| Crystal | Space group | Theory | E_form [eV atom⁻¹] |
|---|---|---|---|
| PtBiRaO6 | P312 | DFT (r2SCAN) | -1.29 |
| V2CsCl8 | C2/m | r²SCAN+U+rVV10 | -1.48 |
| OsTlRbCl6 | C2 | r²SCAN+rVV10 | -1.17 |
| Au3Ge2 | P-1 | DFT (r2SCAN) | 0.12 |
| MoNb2Hf | Immm | DFT (r2SCAN) | -0.06 |
| Ti5PtBa6O18 | P3m1 | DFT (r2SCAN) | -3.14 |
| BiRh2Y6 | Immm | DFT (r2SCAN) | -0.65 |
| NpHgTl2I6 | R3 | r²SCAN+rVV10 | -0.79 |
| Ir3Rh3Mo2 | Amm2 | DFT (r2SCAN) | -0.32 |
| batisite (Ti2BaNa2Si4O14) | Ima2 | DFT (r2SCAN) | -3.05 |
| La2Co | Pnma | DFT (r2SCAN) | -0.03 |
| C13H13NOS | P21 | r²SCAN+rVV10 | -0.06 |
| Zn3PdCa3 | C2/m | DFT (r2SCAN) | -0.41 |
| Y5MgIn4 | P4/mmm | DFT (r2SCAN) | -0.52 |
| VCuAgO4 | I-4 | DFT (r2SCAN) | -1.49 |
| Co6FeMn5 | Cmmm | DFT (r2SCAN) | -0.14 |
| MoTa2 | I4/mmm | DFT (r2SCAN) | -0.16 |
| barium tellurate | I41/a | DFT (r2SCAN) | -1.89 |
| Cu4Pd3Ti2 | C2/m | DFT (r2SCAN) | -0.35 |
| HfVP3O12 | R3c | DFT (r2SCAN) | -2.65 |
| WVNb6 | Amm2 | DFT (r2SCAN) | 0.01 |
| CoHf2 | Pnma | DFT (r2SCAN) | -0.22 |
| Sr2HgSbP | Cmc21 | r²SCAN+rVV10 | -0.99 |
| Cu3ZrSc2 | P4/mmm | DFT (r2SCAN) | -0.21 |
| IrNaK2Cl6 | I4/m | r²SCAN+rVV10 | -1.66 |
| UCs2SCl5 | I4mm | r²SCAN+U | -2.04 |
| Ga6PdMg2 | C2/m | DFT (r2SCAN) | -0.21 |
| Na2BCl5 | Cm | r²SCAN+rVV10 | -1.57 |
| V2CdO2F8 | P-1 | r²SCAN+rVV10 | -2.83 |
| Y8SiP3Te4 | R-3m | r²SCAN+rVV10 | -1.70 |
| AuNb2 | Fmmm | DFT (r2SCAN) | -0.16 |
| Li2PtF6 | P42/mnm | DFT (r2SCAN) | -2.35 |